Simulation summary

Crystal; Space group; Case; Functional; Remark; Surface energy [J/m2]
Al3P2As; P3m1; (11-20) surface, 5.9 Å film; SevenNet-l3i5 (machine-learned potential); -; 0.86
TaMoCN; #156; (112̄0) facet, 7.3 Å film; revPBE; doubtful: it includes the strain energy of another functional's geometry; 2.42